Simulation summary

We ran DFT (LDA) on Ba4TeO3 (Pm-3m) (remark: doubtful: it includes the strain energy of another functional's geometry) and found that its BaO–BaTe mixing energy (Fm-3m endmembers as reference) is 556.6 meV atom⁻¹.